formula  symmetry  system  theory  remark  result
aluminum nitride (AlN)  -  W_Al, total spin moment of 0 μB in the +3 charge state and 1 μB in the +2 charge state  HSE  -  mass-weighted displacement ΔQ between the charge states (+3/+2) 1.49 amu^½ Å; largest displacement of an atom between the charge states (+3/+2) 0.08 Å
clean TiN(100) surface after uptake of 8.4 S atoms/nm²  -  lateral cell area of 0.71 nm²  r²SCAN+rVV10  a rebuilt layer, which a real surface needn't reach; the slab may be too thin  work function 5.55 eV; change in work function from the unmodified surface 2.75 eV
gaseous BBr3(py)  -  name: tribromo(pyridine)boron  G0W0@ωB97X-D3(BJ)//ωB97X-D3(BJ)  -  binding energy of occupied level 13 (counted from the highest, with levels of like energy grouped) 16.4 eV; binding energy of occupied level 14 (counted from the highest, with levels of like energy grouped) 17.2 eV; binding energy of occupied level 15 (counted from the highest, with levels of like energy grouped) 17.6 eV; binding energy of occupied level 16 (counted from the highest, with levels of like energy grouped) 17.8 eV; binding energy of occupied level 17 (counted from the highest, with levels of like energy grouped) 19.6 eV
ZrO2 (polar orthorhombic, No. 29) doped with Al on 3.12% of cation sites and H on 1.56% of anion sites  -  zero stress, single Zr31AlO63H SQS, homogeneous polarization switching via the tetragonal phase  HSE06 on r²SCAN+rVV10 geometries  not checked against measurements  switching barrier 34.3 meV per formula unit
V_O + N near the interface of a-HfO2 on a-In2O3  -  distance from interface 1 into the amorphous HfO2: 2.0 Å  TASK  one site in one model; a metastable level in HSE06; the same calculation in HSE06 missed its lab check  transition level above valence band of amorphous In2O3 (0/-1) 1.17 eV
Ni at the symmetric (10-13)[1-210] tilt GB in Ru (hcp)  -  Ru-site substitution, solute areal density 4.5 nm⁻²  r²SCAN + Landauer transport  this method missed its lab check on pure metals' clean boundaries; may not be converged  specific resistance added to the clean boundary's 0.103 fΩ m²; specific resistance 0.421 fΩ m²; mean electron reflection probability 42.6 %; Landauer conductance per area 1.011 ×10¹⁵ S/m²
(101) face of α-cristobalite (SiO2) bearing 4.9 single silanols (≡Si–OH) per square nanometre  -  reaction O-WF5* + H2S → O-WF4(SH)* + HF (co-reactant's ligand exchange; following O-H* + WF6 → O-WF5* + HF; the grafted W is bonded to one O of the surface), periodic cell with a 1.63 nm² cross section  HSE06-D3(BJ)//r²SCAN+rVV10 with a ωB97M-V cluster correction  r2SCAN+rVV10 missed its lab check on barriers; a higher saddle may lie on the way  activation barrier (from the adsorbed state) 1.23 eV; transition-state energy (relative to the separated reactants) 0.83 eV; reverse barrier (from the adsorbed products) 0.54 eV; overall barrier (largest rise from any state to a later one, desorption included) 1.23 eV
homogeneous gas reaction in which TaBr5 and GeH4 swap ligands to yield TaHBr4 and GeH3Br  -  -  transition-state theory with Eckart tunneling on PBE0-D3(BJ)//ωB97X-D3(BJ)  not checked against measurements  log10 of the rate constant in cm³ molecule⁻¹ s⁻¹ (100 °C, high-pressure limit) -24.0; log10 of the rate constant in cm³ molecule⁻¹ s⁻¹ (200 °C, high-pressure limit) -21.8; log10 of the rate constant in cm³ molecule⁻¹ s⁻¹ (300 °C, high-pressure limit) -20.2; log10 of the rate constant in cm³ molecule⁻¹ s⁻¹ (400 °C, high-pressure limit) -19.2
aqueous-phase Si–N bond cleavage by H2O in the silicon nitride model cluster Si(NH2)2(OH)-NH2  -  3 further explicit waters, in pure water, a second alternative to the lowest path found, associative path  ωB97M-V/SMD//B3LYP-D4  this method missed its lab check; ωB97M-V's Si-N barriers are far below those from measured etch rates  Gibbs energy barrier at 25 °C (largest rise from the reactants or any minimum reached first) 62.9 kJ/mol
gaseous SiHEt  -  name: ethylhydridosilicon  binary-encounter-Bethe (BEB) theory on G0W0 levels//ωB97X-D3(BJ)  not checked against measurements  electron-impact ionization rate coefficient (Maxwellian electrons, kT = 2 eV) 5.5e-16 m³/s; electron-impact ionization rate coefficient (Maxwellian electrons, kT = 3 eV) 3.5e-15 m³/s; electron-impact ionization rate coefficient (Maxwellian electrons, kT = 5 eV) 1.9e-14 m³/s; electron-impact ionization rate coefficient (Maxwellian electrons, kT = 10 eV) 8.6e-14 m³/s
monoclinic zirconium dioxide  P21/c, monoclinic  Zn_Zr, total spin moment of 2 μB in the +2 charge state and 1 μB in the +1 charge state  r²SCAN + one-dimensional multiphonon theory with HSE06 coupling  the same atoms are lower as another defect; one charge is never the lowest (negative U); the host also self-traps holes; from an extrapolated curve; such values missed their lab check badly, and real capture can be far faster  direct multiphonon capture cross-section at 300 K (hole capture at charge +1) 1.1e-19 cm²
cubic yttria  -  O_i-Zr_Y pair, charge +1, on the Y site with 6 O at 2.25 to 2.33 Å, atom: O with 1 O at 1.48 Å, 1 Zr at 2.14 Å and 2 Y at 2.28 to 2.45 Å, part of the defect  HSE06 ΔSCF on r²SCAN geometries  such values missed their lab check  core-level O 1s binding-energy shift (relative to the perfect crystal) 3.43 eV